[detailed balance with unit sticking on optB88-vdW//rev-vdW-DF2] Al(CH3CH(CH2)CH3)2(Me-amd) on Al/Ni-terminated NiAl(110), Me-amd: N,N'-dimethylacetamidinate (remark: the same calculation in rev-vdW-DF2 missed its lab check on binding energies): log10 of the desorption rate constant in s⁻¹ (200 °C) = 4.2, log10 of the desorption rate constant in s⁻¹ (300 °C) = 7.1, log10 of the desorption rate constant in s⁻¹ (400 °C) = 9.1
[detailed balance with unit sticking on RPBE//rev-vdW-DF2] AlH2(CH3) adsorbed on Al-terminated Al3Ti(110) (remark: the same calculation in rev-vdW-DF2 missed its lab check on binding energies): log10 of the desorption rate constant in s⁻¹ (200 °C) = 2.4, log10 of the desorption rate constant in s⁻¹ (300 °C) = 5.0, log10 of the desorption rate constant in s⁻¹ (400 °C) = 6.8
[detailed balance with unit sticking on rev-vdW-DF2] CH2CO adsorbed on the Ru(10-15) surface (remark: this method missed its lab check on binding energies): log10 of the desorption rate constant in s⁻¹ (200 °C) = -6.6, log10 of the desorption rate constant in s⁻¹ (300 °C) = -2.3, log10 of the desorption rate constant in s⁻¹ (400 °C) = 0.7
[detailed balance with unit sticking on optB88-vdW//rev-vdW-DF2] CH3NH2 adsorbed on Ni/Si-terminated NiSi(010) (axes b < a < c) (remark: the same calculation in rev-vdW-DF2 missed its lab check on binding energies): log10 of the desorption rate constant in s⁻¹ (200 °C) = 2.8, log10 of the desorption rate constant in s⁻¹ (300 °C) = 5.2, log10 of the desorption rate constant in s⁻¹ (400 °C) = 6.9
[detailed balance with unit sticking on optB88-vdW//rev-vdW-DF2] CH2CHOH adsorbed on the Cu(111) surface (remark: the same calculation in rev-vdW-DF2 missed its lab check on binding energies): log10 of the desorption rate constant in s⁻¹ (200 °C) = 11.1, log10 of the desorption rate constant in s⁻¹ (300 °C) = 11.9, log10 of the desorption rate constant in s⁻¹ (400 °C) = 12.4
[detailed balance with unit sticking on r²SCAN+rVV10//rev-vdW-DF2] Mo((CH3)3CN)2(N(CH3)2)2 adsorbed on Si-terminated hexagonal MoSi2(10-11) (remark: the same calculation in rev-vdW-DF2 missed its lab check on binding energies; some starts fell apart, so it may be short-lived): log10 of the desorption rate constant in s⁻¹ (200 °C) = -4.4, log10 of the desorption rate constant in s⁻¹ (300 °C) = 0.5, log10 of the desorption rate constant in s⁻¹ (400 °C) = 4.0
[detailed balance with unit sticking on r²SCAN+rVV10//rev-vdW-DF2] C2H4 adspecies on the Al termination of CuAl2(001) (theta phase) (remark: the same calculation in rev-vdW-DF2 missed its lab check on binding energies): log10 of the desorption rate constant in s⁻¹ (200 °C) = 1.8, log10 of the desorption rate constant in s⁻¹ (300 °C) = 4.4, log10 of the desorption rate constant in s⁻¹ (400 °C) = 6.2
[detailed balance with unit sticking on rev-vdW-DF2] adsorbed Al(Me-amd)(C2H5)2 on RhAl(110) with Al/Rh termination, Me-amd: N,N'-dimethylacetamidinate (remark: this method missed its lab check on binding energies): log10 of the desorption rate constant in s⁻¹ (200 °C) = 2.6, log10 of the desorption rate constant in s⁻¹ (300 °C) = 5.9, log10 of the desorption rate constant in s⁻¹ (400 °C) = 8.1
[detailed balance with unit sticking on r²SCAN+rVV10//rev-vdW-DF2] PF3 adsorbed on the Mo(110) surface (remark: the same calculation in rev-vdW-DF2 missed its lab check on binding energies): log10 of the desorption rate constant in s⁻¹ (200 °C) = -2.8, log10 of the desorption rate constant in s⁻¹ (300 °C) = 0.5, log10 of the desorption rate constant in s⁻¹ (400 °C) = 2.8
[detailed balance with unit sticking on rev-vdW-DF2] cyclo[CH(CH2CH3)CH2CH2CH2CH2] adsorbed on Si-terminated NiSi2(111) (remark: this method missed its lab check on binding energies): log10 of the desorption rate constant in s⁻¹ (200 °C) = 11.5, log10 of the desorption rate constant in s⁻¹ (300 °C) = 12.4, log10 of the desorption rate constant in s⁻¹ (400 °C) = 12.9
[detailed balance with unit sticking on RPBE//rev-vdW-DF2] SiH2I2 adsorbate on the Co/Si-terminated CoSi(100) facet (remark: the same calculation in rev-vdW-DF2 missed its lab check on binding energies; an adsorbate has partly split; some starts fell apart, so it may be short-lived): log10 of the desorption rate constant in s⁻¹ (200 °C) = 4.5, log10 of the desorption rate constant in s⁻¹ (300 °C) = 6.6, log10 of the desorption rate constant in s⁻¹ (400 °C) = 8.1
[detailed balance with unit sticking on RPBE//rev-vdW-DF2] SiBr2I2/HfSi(210) (Si termination, lattice parameters b < c < a) (remark: the same calculation in rev-vdW-DF2 missed its lab check on binding energies; an adsorbate has partly split; some starts fell apart, so it may be short-lived): log10 of the desorption rate constant in s⁻¹ (200 °C) = 3.8, log10 of the desorption rate constant in s⁻¹ (300 °C) = 6.0, log10 of the desorption rate constant in s⁻¹ (400 °C) = 7.5
[detailed balance with unit sticking on r²SCAN+rVV10//rev-vdW-DF2] Si3H8* on Si-terminated PtSi(011) (setting with b < a < c) (remark: the same calculation in rev-vdW-DF2 missed its lab check on binding energies): log10 of the desorption rate constant in s⁻¹ (200 °C) = 11.5, log10 of the desorption rate constant in s⁻¹ (300 °C) = 12.3, log10 of the desorption rate constant in s⁻¹ (400 °C) = 12.8
[detailed balance with unit sticking on rev-vdW-DF2] HCHO adsorbed on the Ir(111) surface (remark: this method missed its lab check on binding energies; some starts fell apart, so it may be short-lived): log10 of the desorption rate constant in s⁻¹ (200 °C) = 7.0, log10 of the desorption rate constant in s⁻¹ (300 °C) = 8.8, log10 of the desorption rate constant in s⁻¹ (400 °C) = 10.0
[detailed balance with unit sticking on rev-vdW-DF2] SiF3N(CH3)2 adsorbed on the Si-terminated (112) surface of tetragonal WSi2 (remark: this method missed its lab check on binding energies): log10 of the desorption rate constant in s⁻¹ (200 °C) = 9.9, log10 of the desorption rate constant in s⁻¹ (300 °C) = 11.3, log10 of the desorption rate constant in s⁻¹ (400 °C) = 12.2
[detailed balance with unit sticking on rev-vdW-DF2] NO(ads) on the mixed Sc–Si termination of ScSi(010) (unit cell edges c < a < b) (remark: this method missed its lab check on binding energies): log10 of the desorption rate constant in s⁻¹ (200 °C) = -20.0, log10 of the desorption rate constant in s⁻¹ (300 °C) = -13.7, log10 of the desorption rate constant in s⁻¹ (400 °C) = -9.2
[detailed balance with unit sticking on r²SCAN+rVV10//rev-vdW-DF2] CH3/γ-TiAl(110) (Al-terminated) (remark: the same calculation in rev-vdW-DF2 missed its lab check on binding energies; the slab's lower magnetic state isn't used): log10 of the desorption rate constant in s⁻¹ (200 °C) = -1.6, log10 of the desorption rate constant in s⁻¹ (300 °C) = 1.3, log10 of the desorption rate constant in s⁻¹ (400 °C) = 3.3
[detailed balance with unit sticking on RPBE//rev-vdW-DF2] HI adsorbed on δ-Ni2Si(100) (b < a < c setting) with Ni termination (remark: the same calculation in rev-vdW-DF2 missed its lab check on binding energies): log10 of the desorption rate constant in s⁻¹ (200 °C) = 11.7, log10 of the desorption rate constant in s⁻¹ (300 °C) = 12.1, log10 of the desorption rate constant in s⁻¹ (400 °C) = 12.4
[detailed balance with unit sticking on rev-vdW-DF2] HBr adsorbed on Si/Ti-terminated C54-TiSi2(131) (axes a < b < c) (remark: this method missed its lab check on binding energies; some starts fell apart, so it may be short-lived): log10 of the desorption rate constant in s⁻¹ (200 °C) = 12.5, log10 of the desorption rate constant in s⁻¹ (300 °C) = 12.8, log10 of the desorption rate constant in s⁻¹ (400 °C) = 13.0
[detailed balance with unit sticking on r²SCAN+rVV10//rev-vdW-DF2] AlH2Cl adspecies on the Al termination of RuAl(100) (remark: the same calculation in rev-vdW-DF2 missed its lab check on binding energies): log10 of the desorption rate constant in s⁻¹ (200 °C) = -10.5, log10 of the desorption rate constant in s⁻¹ (300 °C) = -5.6, log10 of the desorption rate constant in s⁻¹ (400 °C) = -2.3
[detailed balance with unit sticking on rev-vdW-DF2] atomic chlorine adsorbed on the Si-terminated (210) surface of TiSi (b < c < a setting) (remark: this method missed its lab check on binding energies): log10 of the desorption rate constant in s⁻¹ (200 °C) = -25.4, log10 of the desorption rate constant in s⁻¹ (300 °C) = -18.5, log10 of the desorption rate constant in s⁻¹ (400 °C) = -13.7
[detailed balance with unit sticking on r²SCAN+rVV10//rev-vdW-DF2] SiCl2(CH3)2 adsorbed on W(110) (remark: the same calculation in rev-vdW-DF2 missed its lab check on binding energies): log10 of the desorption rate constant in s⁻¹ (200 °C) = 8.0, log10 of the desorption rate constant in s⁻¹ (300 °C) = 9.4, log10 of the desorption rate constant in s⁻¹ (400 °C) = 10.3
[detailed balance with unit sticking on r²SCAN+rVV10//rev-vdW-DF2] SiBrI3 adspecies on the Si termination of TaSi2(10-12) (remark: the same calculation in rev-vdW-DF2 missed its lab check on binding energies; some starts fell apart, so it may be short-lived): log10 of the desorption rate constant in s⁻¹ (200 °C) = 10.4, log10 of the desorption rate constant in s⁻¹ (300 °C) = 11.5, log10 of the desorption rate constant in s⁻¹ (400 °C) = 12.3
[detailed balance with unit sticking on optB88-vdW//rev-vdW-DF2] Al(N(CH3)2)(CH3)2/Al3Ta(110) (Al-terminated) (remark: the same calculation in rev-vdW-DF2 missed its lab check on binding energies; some starts fell apart, so it may be short-lived): log10 of the desorption rate constant in s⁻¹ (200 °C) = -0.2, log10 of the desorption rate constant in s⁻¹ (300 °C) = 3.2, log10 of the desorption rate constant in s⁻¹ (400 °C) = 5.6